Computed values

Formula; Symmetry; Method; Remark; Formation energy [eV per atom]
hexagonal CsVBr3; P63/mmc; PBE; doubtful: it includes the strain energy of another functional's geometry; -1.34